Compound, System, Method, Remark, "log10 of the net turnover frequency in s⁻¹ at 150 °C, neglecting competing reactions", "log10 of the net turnover frequency in s⁻¹ at 250 °C, neglecting competing reactions", "log10 of the net turnover frequency in s⁻¹ at 350 °C, neglecting competing reactions"
clean W(110) surface, "reaction MoO2(acac)2 → C10H13MoO6* + H* (by C-H scission; MoO2(acac)2 = bis(acetylacetonato)dioxomolybdenum) at a full inhibitor layer of butanethiol (bound by BuSH → C4H9S* + ½ H2; 6.1 per nm²), at a gas pressure of 10 Pa, in a 1.48 nm² simulation cell", transition-state theory on optB88-vdW//r²SCAN+rVV10, "not checked against measurements; from a constrained structure, not a true saddle; the final products' energy is unknown; with estimated vibrations", -71.0, -58.6, -50.1